Calculated properties

formula; symmetry; method; remark; result
TbNiGa2; Cmcm; r2SCAN; -; "ε_2^inter(3 eV) 12; ε_2^inter(5 eV) 9.1"
MgNTiY2; P4/mmm; r2SCAN; -; "shortest Ti–N bond length 2.03 Å; shortest Y–N bond length 2.51 Å; shortest Y–Mg bond length 3.23 Å"
AlBaFO4Sr2; I4/mcm; r2SCAN; -; electronic band gap at the r2SCAN level without SOC 5.18 eV
Bi2SbTe3; P-3m1; r²SCAN+rVV10; -; "mean Bader basin volume V_Bader of Bi 31.5 Å3; mean Bader basin volume V_Bader of Sb 26.3 Å3; mean Bader basin volume V_Bader of Te 38.2 Å3"
Co2Pd3Pt; C2/m; r2SCAN; -; "shortest Co–Pd bond length 2.52 Å; shortest Co–Pt bond length 2.55 Å"
FeRh5; C2/m; r2SCAN; -; highest spin moment in any atom-centred sphere 3.33 Bohr magnetons
Ag2Ni4Si7; C2/m; r2SCAN; metallic, and in good metals electrons carry most of the heat; "B/G 2.06; speed of longitudinal sound waves 6.50 km s⁻¹; transverse wave speed c_T 3.53 km s⁻¹; Debye-averaged speed of sound 3.94 km s⁻¹; T_D 488 K; theoretical minimum κ_L 1.3 W m-1 K-1"
LaB2C2; P4/mbm; r2SCAN; -; density of states at the Fermi level 0.18 per eV per atom